Computed values

transition state for diffusion of O into the Al-terminated θ-CuAl2(001) surface, the most weakly bound atom of an adsorbed layer of 5.5 O atoms/nm² (4 per cell), with the others left on the surface, between its most stable site up to 2.15 Å deep and that 2.15 to 4.3 Å deep / rev-vdW-DF2 / frequency ν of the softer of the two O vibrations perpendicular to the diffusion path, host held fixed: 267 cm-1 / higher of the two O vibrational frequencies perpendicular to the path (host atoms fixed): 559 cm-1